Simulation summary

Calculations on InSbTe3 in R3m with r²SCAN yield a ρ of 5.60 g/cm³, a ΔE vs. competing phases of 35 meV/atom and a cohesive energy E<sub>c</sub> of 2.61 eV per atom.

With r²SCAN, we obtain for AlSb<sub>2</sub>O<sub>6</sub> in P4<sub>2</sub>/mnm a ρ of 5.99 g/cm³, a ΔE vs. competing phases of 149 meV/atom, a cohesive energy E<sub>c</sub> of 4.75 eV per atom and a D(E<sub>F</sub>) of 0.21 per eV per atom.